Simulation summary

Crystal	Symmetry	System	Functional	Remark	Result
Ca7Sb3O2	I4/mmm	(001) surface plane	r2SCAN meta-GGA	on the Ca2O side of (001), next to Ca	barrier to splitting gaseous CH4 in r2SCAN 1.022 eV; energy of CH4's fragments side by side in r2SCAN -0.57 eV; transition-state energy for splitting CH4 in r2SCAN 1.02 eV
CaZn2AlSi	Imm2	(001) surface plane	r2SCAN meta-GGA	on the Zn side of (001), next to Zn	barrier to splitting gaseous CH4 in r2SCAN 1.223 eV; barrier to splitting adsorbed CH4 in r2SCAN 1.33 eV; transition-state energy for splitting CH4 in r2SCAN 1.22 eV
Mn7Fe	Fm-3m	(111) surface	r2SCAN meta-GGA	on the Mn3Fe side of (111), next to Mn	barrier to splitting gaseous CH4 in r2SCAN 0.827 eV; transition-state energy for splitting CH4 in r2SCAN 0.83 eV
LaAuIn	P-62m	(0001) surface plane	r2SCAN meta-GGA	on the La3Au side of (0001), next to La	barrier to splitting gaseous CH4 in r2SCAN 0.53 eV; barrier to splitting adsorbed CH4 in r2SCAN 0.69 eV; transition-state energy for splitting CH4 in r2SCAN 0.53 eV; energy of CH4's fragments side by side in r2SCAN -0.59 eV